First-principles data

formula  case  functional  remark  E_sub (no ZPE or thermal corrections) [kJ mol⁻¹]  heat of sublimation at 298 K (approximated as static energy − 2RT) [kJ mol⁻¹]
solid Cr(hmds)2(tmeda)  molecular crystal, SG C2/c, 4 f.u./primitive cell  r2SCAN+rVV10//rev-vdW-DF2  the same calculation in rev-vdW-DF2 missed its lab check on differences between like compounds  158.9  154.0
solid Os(tmeda)(acac)2  hypothetical molecular crystal built by substitution into the Ru analogue's structure, P-1, 2 f.u. per primitive cell  r2SCAN+rVV10//rev-vdW-DF2  the same calculation in rev-vdW-DF2 missed its lab check on differences between like compounds  142.9  137.9
solid Ti(C6H6NO)2(OiPr)2 (C6H6NO has SMILES Cc1cccc([O-])n1)  molecular crystal, SG P21/c, 8 f.u./primitive cell  r2SCAN+rVV10//rev-vdW-DF2  the same calculation in rev-vdW-DF2 missed its lab check on differences between like compounds  142.6  137.6
solid Nb(C11H19N2)3Cl2 (C11H19N2 has SMILES CC(C)(C)c1cc(C(C)(C)C)[n-]n1)  molecular crystal, SG P21/c, 4 f.u./primitive cell  r2SCAN+rVV10//rev-vdW-DF2  the same calculation in rev-vdW-DF2 missed its lab check on differences between like compounds  179.0  174.1